First-principles data

B2GP-PLYP-D3(BJ)//ωB97X-D3(BJ) gives the gas-phase dissociative ionization e⁻ + HfCl(OEt) → HfCl + OEt⁺ (rearranged) + 2 e⁻ (remark: not checked against measurements; the spin-orbit correction may lower a closed shell slightly too much; spin-contaminated) a thermochemical reaction threshold ΔE(0 K) of 11.81 eV.
r2SCAN-D4//ωB97X-D3(BJ) predicts that the gas-phase dissociative ionization e⁻ + Co(allyl)(CO)2 → Co(CO)2 + allyl⁺ + 2 e⁻ (remark: not checked against measurements) has a thermochemical reaction threshold ΔE(0 K) of 11.10 eV.